First-principles data

* SnH2F2 (P2_1), freestanding sheet, 1-layer-thick film: r2SCAN-L hole eff. mass (directional harmonic avg.) 2.399 m_e
* ZrS2 (zirconium disulfide) (R-3m), freestanding sheet, N = 4 layers: vdW-DF3-opt1 hole eff. mass (directional harmonic avg.) 0.257 m_e
* RbLi2SbBr6 (R-3): EV93 (remark: doubtful) hole eff. mass (directional harmonic avg.) 3.153 m_e
* CaAg2GeS4 (I222): vdW-DF-C09 hole eff. mass (directional harmonic avg.) 0.408 m_e